RPBE ΔSCF on r2SCAN+rVV10 geometries gives a V atom (bonded to 4 O) of gaseous triisopropoxooxovanadium (VO(OiPr)3) (free molecule) (remark: its lab check passed, but lacked some of these elements; its calibration, in a metal, may not carry over; less sure for a transition metal in a compound) a core-level V 2p3/2 binding energy (from the vacuum level, calibrated to one measured line) of 521.90 eV.
r2SCAN ΔSCF on r2SCAN+rVV10 geometries predicts that a V atom (bonded to O and 3 Cl) of gaseous trichlorooxovanadium (VOCl3) (free molecule) (remark: its lab check passed, but lacked some of these elements; its calibration, in a metal, may not carry over; less sure for a transition metal in a compound) has a core-level V 2p3/2 binding energy (from the vacuum level, calibrated to one measured line) of 524.43 eV.
r2SCAN ΔSCF on r2SCAN+rVV10 geometries predicts that a V atom (in Cl2OV; bonded to O and 2 Cl, and to O of the surface) of the adsorbed product of the step O-H* + VOCl3 → O-VOCl2* + HCl on OH-terminated α-cristobalite SiO2(101) bearing 4.9 single Si–OH groups per square nanometer (adsorbed at an areal density of 0.61/nm²) (remark: its lab check passed, but had no case like this; its calibration, in a metal, may not carry over; the product may have lower forms; less sure, as electrons probably drifted into a level that the hole pulls down; less sure for a transition metal in a compound) has a core-level V 2p3/2 binding energy (from the vacuum level of the adsorbate-free surface, calibrated to one measured line) of 523.78 eV.